Calculated properties

Within r²SCAN with spin–orbit coupling, n-type carriers in K2AlF5 in P4/mmm is found to have a highest power factor over relaxation time (300 K) of 3.4 ×10¹⁰ W/(m K² s), a highest power factor over relaxation time (600 K) of 9.3 ×10¹⁰ W/(m K² s) and a highest power factor over relaxation time (900 K) of 17 ×10¹⁰ W/(m K² s). Within r²SCAN with spin–orbit coupling, n-type carriers in TaO(AsO4) in P4/n is found to have a Seebeck coefficient at 900 K (doping 1e+18 per cm³) of -663 μV/K, a Seebeck coefficient at 900 K (doping 1e+19 per cm³) of -465 μV/K, a Seebeck coefficient at 900 K (doping 1e+20 per cm³) of -275 μV/K and a Seebeck coefficient at 900 K (doping 1e+21 per cm³) of -130 μV/K. Within r²SCAN with spin–orbit coupling, valence-band holes in CaCdPb in P-62m (remark: The undoped crystal's own electrons and holes change the coefficient by 10 μV/K or more up to 10²⁰ per cm³ at 300 K, up to 10²¹ at 600 K and up to 10²¹ at 900 K, and the second set's often at heavier doping and lower temperature too. Those values, of which some even have their sign reversed, hang on the overlap, and on giving electrons and holes the same relaxation time. r2SCAN can close a real gap. HSE06 gives these bands no gap) is found to have a Seebeck coefficient at 600 K (doping 1e+18 per cm³) of -49 μV/K, a Seebeck coefficient at 600 K (doping 1e+19 per cm³) of -49 μV/K, a Seebeck coefficient at 600 K (doping 1e+20 per cm³) of -51 μV/K and a Seebeck coefficient at 600 K (doping 1e+21 per cm³) of -14 μV/K. Within HSE06 with spin–orbit coupling, valence-band holes in Sc2O2Te in I4/mmm is found to have a Seebeck coefficient at 900 K (doping 1e+18 per cm³) of 244 μV/K, a Seebeck coefficient at 900 K (doping 1e+19 per cm³) of 322 μV/K, a Seebeck coefficient at 900 K (doping 1e+20 per cm³) of 297 μV/K and a Seebeck coefficient at 900 K (doping 1e+21 per cm³) of 113 μV/K. N-type carriers in Ca2Mg2CuP3 in P63/mmc was studied in HSE06 with spin–orbit coupling, where its Seebeck coefficient at 900 K (doping 1e+18 per cm³) equals -630 μV/K, its Seebeck coefficient at 900 K (doping 1e+19 per cm³) equals -442 μV/K, its Seebeck coefficient at 900 K (doping 1e+20 per cm³) equals -250 μV/K and its Seebeck coefficient at 900 K (doping 1e+21 per cm³) equals -103 μV/K. Within r²SCAN, Cu2CdGeSe4 in Pmn21 is found to have a volume of 23.1 Å³ per atom. Within r²SCAN with spin–orbit coupling, n-type carriers in MgPtAu2O4 in P2/m (remark: The undoped crystal's own electrons and holes change the coefficient by 10 μV/K or more up to 10¹⁹ per cm³ at 300 K, up to 10²⁰ at 600 K and up to 10²⁰ at 900 K, and the second set's often at heavier doping and lower temperature too. Those values, of which some even have their sign reversed, hang on the gap, and on giving electrons and holes the same relaxation time. r2SCAN usually makes a gap too narrow. HSE06 gives these bands a gap of 0.75 eV) is found to have a Seebeck coefficient at 300 K (doping 1e+18 per cm³) of 9 μV/K, a Seebeck coefficient at 300 K (doping 1e+19 per cm³) of -254 μV/K, a Seebeck coefficient at 300 K (doping 1e+20 per cm³) of -156 μV/K and a Seebeck coefficient at 300 K (doping 1e+21 per cm³) of -53 μV/K. Within r²SCAN with spin–orbit coupling, BaLaCuSe2S in Cmcm is found to have a undoped carriers of each sign (900 K) of 2.4e+16 per cm³. N-type carriers in ScSeS in C2/m was studied in HSE06 with spin–orbit coupling, where its Seebeck coefficient at 900 K (doping 1e+18 per cm³) equals -422 μV/K, its Seebeck coefficient at 900 K (doping 1e+19 per cm³) equals -424 μV/K, its Seebeck coefficient at 900 K (doping 1e+20 per cm³) equals -236 μV/K and its Seebeck coefficient at 900 K (doping 1e+21 per cm³) equals -83 μV/K. Within r²SCAN, KZr2(PO4)3 in R-3c is found to have a highest phonon frequency of 1227 cm-1, a highest longitudinal phonon frequency at gamma of 1227 cm-1, a mean phonon frequency of 471 cm-1, a Debye temperature of the mean phonon frequency of 904 K, a widest phonon gap of 352 cm-1 and a zero point energy of 87.6 meV/atom. Ag2ZnSnS4 in I-4 was studied in HSE, where its electronic permittivity equals 5.96, its refractive index equals 2.44, its birefringence equals 0.026, its reflectance below the gap equals 0.176 and its electronic polarisability equals 27.4 Å³ per formula unit. Mg2MnO4 in P4122 was studied in r²SCAN+U, where its rms displacement at 298 K (Mg, c) equals 0.071 Å, its rms displacement at 298 K (Mg, perpendicular to c) equals 0.068 Å, its rms displacement at 298 K (Mn, c) equals 0.054 Å, its rms displacement at 298 K (Mn, perpendicular to c) equals 0.054 Å, its rms displacement at 298 K (O, c) equals 0.069 Å and its rms displacement at 298 K (O, perpendicular to c) equals 0.067 Å. Within r²SCAN with spin–orbit coupling, n-type carriers in layered LiNbO2 is found to have a Seebeck coefficient at 300 K (doping 1e+18 per cm³) of -652 μV/K, a Seebeck coefficient at 300 K (doping 1e+19 per cm³) of -456 μV/K, a Seebeck coefficient at 300 K (doping 1e+20 per cm³) of -272 μV/K and a Seebeck coefficient at 300 K (doping 1e+21 per cm³) of -146 μV/K. Sr2MgBiSb in Cmc21 was studied in r²SCAN+rVV10, where its rms displacement at 298 K (Sr, a) equals 0.111 Å, its rms displacement at 298 K (Sr, b) equals 0.127 Å, its rms displacement at 298 K (Sr, c) equals 0.150 Å, its rms displacement at 298 K (Mg, a) equals 0.106 Å, its rms displacement at 298 K (Mg, b) equals 0.122 Å and its rms displacement at 298 K (Mg, c) equals 0.134 Å. Holes in Dy2O2S in P-3m1 was studied in r²SCAN with spin–orbit coupling, where its highest power factor over relaxation time (with a coefficient of at least 100 microvolt per K, 300 K) equals 11 ×10¹⁰ W/(m K² s). In2AlAsSe3 in Cm (T = 300 K) was studied in r²SCAN+rVV10, where its lattice thermal conductivity (a) equals 3.6 W/(m K), its lattice thermal conductivity (b) equals 7.0 W/(m K) and its lattice thermal conductivity (c) equals 3.7 W/(m K).